Simulation summary

Calculations on the Cr_Ge defect in rutile germanium oxide (charge -1, spin 3/2, about D2h symmetry, nucleus: Ge with 6 O at 1.86 to 1.94 Å, 3.41 Å from the atom with the most spin, mean of 4 alike) with HSE06 yield a nuclear quadrupole coupling constant CQ of ⁷³Ge of 12.1 MHz, an EFG asymmetry parameter η of 0.26, a net unpaired spin inside the atomic Voronoi polyhedron of 0.002 electrons, a s-projected spin magnetization within the atom's PAW sphere of 0.001 electrons and a local p-channel spin population (PAW-sphere projection) of 0.001 electrons.